Computed values

1. Zr₂CoS₄ [Cm, No. 8], P_S defect (site 4 of 4), 5% P doping: DFT (PBEsol) electronic density of states near the Fermi level (within about 0.4 eV) 0.503 states/eV per atom, degree of spin polarisation around E_F -17.00 %, net spin magnetization integrated over the cell 2.247 μB, largest on-site spin moment 0.564 μB
2. LaYP₂ [R3̄m, No. 166]: MACE-MPA-0 (machine-learned potential) Hill shear modulus 52.49 GPa, E_VRH 128.3 GPa, C11 140.6 GPa, C12 38.13 GPa, C13 48.14 GPa, C33 142.6 GPa
3. Co₂Ni₂Cu₃ [Cm, No. 8]: HSE06 hybrid DFT calculated energy band gap 0.00 eV
4. W₄MoS₆Te₄, Br_S defect (site 2 of 6) in a sheet, 1 out of 18: r2SCAN meta-GGA substitutional energy 1.58 eV
5. Ba₈ZnGa₂ [P1̄, No. 2], neutral Gaᵢ defect, calculated in a cell of 33 atoms: DFT (PBEsol) electronic density of states near the Fermi level (within about 0.4 eV) 1.004 states/eV per atom
6. FeCo₃Ni₈ (101̄0) [P3̄1m, No. 162], thickness t = 11.0 Å: HSE06 hybrid DFT (remark: doubtful: it includes the strain energy of another functional's geometry) γ_surf 1.61 J m-2
7. Hf2MoSi2 [P4/mbm]: r2SCAN meta-GGA unit-cell edge length a 6.651 Å, c lattice constant 3.744 Å, calculated density 10.21 g/cc, mean nearest-neighbour distance 2.538 Å, shortest interatomic distance 2.395 Å
8. InAlPSb (112̄0) [R3m, No. 160], thickness t = 10.5 Å: DFT-LDA ionization energy 4.91 eV
9. MgCu₂P₂O₈ [C2, No. 5], neutral V_O defect (site 2 of 4), calculated in a cell of 52 atoms: r2SCAN meta-GGA largest displacement of a host atom 0.467 Å
10. SnGeBi₄Te₈ [P2/m, No. 10], 2D form, 1L: r2SCAN meta-GGA ionization energy 5.05 eV
11. BeZnSe₂ [Pmc2₁, No. 26], neutral V_Se defect (site 2 of 2), 32-atom cell, μ_i = μ_i(pure element): DFT (PBEsol) E_form 3.47 eV
12. Ti₂IrRhNi₂Al₂ [P4̄m2, No. 115], Nb_Ti defect, 1 out of 8: PET-OMat-S (machine-learned potential) substitutional energy 1.07 eV